First-principles data

When Cd2Se3Zn [Cmc2_1, orthorhombic] is calculated with HSE06+D3, the K_HSE06 is 61 GPa, the shear modulus (HSE06) is 19 GPa, the modulus of elasticity (HSE06) is 51 GPa, the Debye sound velocity v_D is 2.036 km/s and the minimum single-crystal shear modulus G_min is 15.6 GPa.
We ran HSE on wurtzite-derived Mg2N3P and found that its K_HSE06 is 164.2 GPa, its shear modulus (HSE06) is 95 GPa and its modulus of elasticity (HSE06) is 239 GPa.
When O9Sc4V2 [P-3c1, trigonal] is calculated with HSE, the K_HSE06 is 200.9 GPa, the shear modulus (HSE06) is 75 GPa and the modulus of elasticity (HSE06) is 201 GPa.
When Li5NiO4 [Aea2, orthorhombic] is calculated with HSE, the K_HSE06 is 87 GPa, the shear modulus (HSE06) is 54 GPa and the modulus of elasticity (HSE06) is 134 GPa.
When Ba2Bi2OSr2 [I4/mmm, tetragonal] is calculated with HSE, the K_HSE06 is 37.8 GPa, the shear modulus (HSE06) is 25 GPa and the modulus of elasticity (HSE06) is 61 GPa.
When Cu4P10Sn [R3m, rhombohedral] is calculated with HSE, the K_HSE06 is 61 GPa, the shear modulus (HSE06) is 55 GPa and the modulus of elasticity (HSE06) is 126 GPa.
When AgCdAlTe3 [Cm] is calculated with HSE, the K_HSE06 is 42.4 GPa, the shear modulus (HSE06) is 16 GPa and the modulus of elasticity (HSE06) is 43 GPa.